| Compound | Space group | Case | Theory | Remark | ω_max(Γ) [cm^-1] |
|---|---|---|---|---|---|
| tetragonal Hf3RuZn2 | P4/mmm | - | PET-OMAD-S (machine-learned potential) | without LO-TO splitting | 179 |
| orthorhombic ordered CdSnS0.5Se1.5 | Pmm2 | - | r²SCAN | without LO-TO splitting | 185 |
| trigonal CaMg2Sb2 | P-3m1 | +3% (0001) biaxial strain | GGA-PBEsol | without LO-TO splitting | 237 |
| MgAuZn2Se4 | I-42m | +1.2% biaxial strain in the (001) plane | PET-OMAD-S (machine-learned potential) | without LO-TO splitting | 290 |
| rhombohedral Ca2LaTaO6 | R-3 | - | r²SCAN | without LO-TO splitting | 764 |
| rhombohedral LiFeF6 | R-3 | - | r²SCAN | without LO-TO splitting | 680 |
| orthorhombic ordered Ga0.25Al0.75Sb0.75As0.25 | Pmm2 | +1.5% (100) biaxial strain | HSE06 | without LO-TO splitting | 343 |
| monoclinic ordered Sc0.25Ga0.25Al0.5N | Cm | - | GGA-PBEsol | without LO-TO splitting | 706 |